Calculated properties

La2Ti3O9 [Cm], (111) surface; r2SCAN; surface energy 1.15 J/m²
cubic RhZnSb [Fm-3m], (111) surface; r2SCAN+rVV10; surface energy 1.17 J/m²
tetragonal Pr₃RhTe₄ [I-42d], (101) surface; r2SCAN+rVV10; surface energy 0.88 J/m²
CrSn6Ge6Te13 [P1], (10-1) surface; PBEsol; surface energy 0.36 J/m²
orthorhombic W₂MnB₄ [Immm], (112) surface; r2SCAN; surface energy 2.03 J/m²
La7ThTa7SiO32 [P1], (321) surface; r2SCAN; surface energy 1.08 J/m²
CaRu2O6 [P-31m], (0001) surface; r2SCAN; surface energy 0.86 J/m²
tetragonal LiBiMgO₄ [P4₁22], (112) surface; r2SCAN+rVV10 (remark: may be polar); surface energy 1.42 J/m²
cubic TaCoPtZn [F-43m], (110) surface; r2SCAN; surface energy 2.24 J/m²
monoclinic AlSbO₄ [P2/c], (11-1) surface; r2SCAN; surface energy 1.43 J/m²
cubic Mg₃GeN [Pm-3m], (110) surface; r2SCAN; surface energy 1.20 J/m²
trigonal ZnIn₂As₂Te [P3m1], (01-14) surface; r2SCAN+rVV10; surface energy 0.62 J/m²
tetragonal Y₂O₂Te [I4/mmm], (001) surface; r2SCAN (remark: may be polar); surface energy 1.63 J/m²
orthorhombic VW [Cmmm], (130) surface; r2SCAN; surface energy 3.46 J/m²
HfNi4Zn [F-43m], (210) surface, no spin; r2SCAN; surface energy 2.39 J/m²
Si2AsH4 [Fddd], (111) surface; r2SCAN (remark: may be polar); surface energy 0.24 J/m²